Simulation summary

Task: estimate the RPBE at r2SCAN's lattice result for the Si_Al–V_Al center in α-Al2O3 (R-3c) (C3-symmetric defect with net charge 0).
Answer: average distance between the defect Si atom and 3 neighboring O atoms 1.767 angstrom